DFT results

DFT (PBE) gives tetragonal Co₁₂MoNb₃ (space group #123) ((001)-plane biaxial strain: +1%) a volume of 12.0 Å³/atom. r²SCAN+rVV10 gives monoclinic Cd₃Ni₃Te₄ (space group #6) (remark: doubtful: it includes the strain energy of another functional's geometry) an energy of formation of -0.15 eV/atom. MACE-MPA-0 (machine-learned potential) gives Pb2ZrHfO6 (space group P4mm) a lowest optical phonon at the zone centre (negative if imaginary) of -58.54 cm⁻¹. MACE-MPA-0 (machine-learned potential) predicts that tetragonal ordered Cd₀.₈Hg₀.₂S (space group #82) has a lowest optical phonon at the zone centre (negative if imaginary) of 41.20 cm⁻¹. DFT-LDA gives monoclinic Cr₂Hg₄As₃I₃ (space group #6) ((100)-plane biaxial strain: +0.75%) a calculated band gap of 0.00 eV. PBE+D3(BJ) gives monoclinic SnZrSe₄ (space group #10) a mean distance from the Sn site to its 6 nearest neighbours of 2.740 Å. TPSS predicts that tetragonal HgFI (space group #115) has a calculated smallest direct gap of 0.787 eV. MACE-MPA-0 (machine-learned potential) predicts that orthorhombic SnSi₅ (space group #44) (remark: without LO-TO splitting) has a top optical phonon of 424 cm-1. GFN1-xTB (tight binding) predicts that rhombohedral ordered Sn₀.₃₇₅Ge₀.₀₆₂₅Si₀.₅₆₂₅ (space group #160) has a lowest optical phonon at the zone centre (negative if imaginary) of 17.87 cm⁻¹. AM05 predicts that trigonal Ni₂Pt (space group #164) has a volume of 12.2 Å³/atom. DFT (PBE) predicts that cubic lead metasilicate (space group #221) ((111)-plane biaxial strain: +0.8%) has a hole mass (harmonic mean over directions) of 0.508 m_e, an energy relative to the unstrained cell of 1.871 meV/atom and a mean in-plane stress, positive in tension of 3.920 GPa. RPBE predicts that trigonal ordered Ge₀.₁₂₅Si₀.₈₇₅C (space group #156) has a calculated band gap of 1.88 eV.